Formula & Case & Functional & Remark & Core-level Co 2p3/2 binding energy (from the Fermi level, calibrated to one measured line) [eV] \\
\hline
bare Co(0001) slab & surface Co atom (bonded to 9 Co, and to N of the adsorbate; 0.2 Å above the adsorbate-free surface's top heavy atom) beside intact adsorbed NF3, surface coverage 1.19 nm⁻² & r²SCAN ΔSCF on r²SCAN+rVV10 geometries & its lab check passed, but had no case like this; its calibration, in a metal, may not carry over; at best metastable, as a reacted form is lower; about the mean of a spin-split line & 778.35 \\